Computed values

crystal & symmetry & system & theory & remark & substitution energy [eV] \\
\hline
Sc3AlO & Pm-3m & Zn substituting for Al, 1 in 8 & optB88-vdW & doubtful: it includes the strain energy of another functional's geometry & 0.3 \\
CuYMgP2 & P3m1, No. 156 & Ag_Mg center, 1 in 9 & r²SCAN & doubtful & 1.6 \\
Co2CaBP & I4mm, No. 107 & Fe_Co center, 1 in 10 & HSE & - & 0.9 \\
AlGaLa & P63/mmc, No. 194 & In_Al center, 1 in 8 & r²SCAN & - & 0.0 \\
rock-salt PbSe & Fm-3m & Y substituting for Pb, 1 in 16 & AM05 & doubtful: it includes the strain energy of another functional's geometry & -2.6 \\
RuAl2 & Fddd & In substituting for Al, 1 in 32 & GGA-PBEsol & - & 1.6 \\
pyrite-type MgO2 & - & Se_O center, 1 in 32 & SevenNet-l3i5 (machine-learned potential) & - & 2.7 \\
IrLaCaSr2 & P4/mmm, No. 123 & Au_Ir center, 1 in 6 & r2SCAN+rVV10 & doubtful: it includes the strain energy of another functional's geometry & -0.5 \\
AgPdMgSr & R3m, No. 160 & Cu_Pd center, 1 in 8 & GGA-PBEsol & - & 1.1 \\
SnHfS3Se & P-1, No. 2 & P_Se center, 1 in 4 & vdW-DF2 & doubtful: it includes the strain energy of another functional's geometry & 1.9 \\
Ga3AgAu4Sr2 & C222, No. 21 & Sn_Ga center (4-fold site), 1 in 9 & HSE & doubtful: it includes the strain energy of another functional's geometry & -0.2 \\
B2 RuV & Pm-3m, No. 221 & Ag_V center, 1 in 16 & PET-OMat-S (machine-learned potential) & - & 0.8 \\
Ga6NP2As3 & Pm, No. 6 & O_N center, 1 in 4 & r2SCAN+rVV10 & doubtful & -2.5 \\
AgGaTe2 & I-42d & Mo substituting for Ag, 1 in 8 & SevenNet-0 (machine-learned potential) & - & 1.8 \\
Ga3Pd4Ge & R3, No. 146 & Pb_Ga center, 1 in 12 & BEEF-vdW & doubtful: it includes the strain energy of another functional's geometry & 1.5 \\
GeBi4Te7 & P-3m1, No. 164 & S_Te center (site 2 of 4), 1 in 21 & LDA & doubtful: it includes the strain energy of another functional's geometry & -0.2 \\
CuO & P42/mmc, No. 131 & Si_O center, 1 in 16 & SevenNet-0 (machine-learned potential) & - & 2.8 \\
La3BiO7 & Cmcm & Ba substituting for La (7-fold site), 1 in 12 & GGA-PBEsol & doubtful: two programs disagree under PBEsol & 4.2 \\
SnPbLi2S2Se2 & C2, No. 5 & O_S center, 1 in 8 & HSE & - & -1.1 \\
double perovskite PtLa2MgO6 & - & Ca_Mg center, 1 in 4 & MACE-MPA-0+D3(BJ) (machine-learned potential) & - & 0.1 \\
Bi5SbSe2Te7 & P1, No. 1 & Br_Se center (next to 6 Bi), 1 in 4 & r2SCAN+D3(BJ)+SOC & doubtful: it includes the strain energy of another functional's geometry & -0.5 \\
spinel Mg2GeO4 & - & Sn_Ge center, 1 in 8 & LDA & doubtful: it includes the strain energy of another functional's geometry & 0.8 \\
W2Nb & Fd-3m, No. 227 & Sc_Nb center, 1 in 8 & PET-OMAD-S (machine-learned potential) & - & -0.1 \\
chalcopyrite CdSiAs2 & - & Se_Si center, 1 in 10 & GGA-PBEsol & - & 1.9 \\